First-principles data

Compound	Space group	Functional	Calculated band gap by G0W0, before the exciton [eV]
dipotassium molybdate	No. 12	G0W0@r²SCAN, before the exciton	7.41
SrBi2O6	No. 162	G0W0@r²SCAN, before the exciton	3.31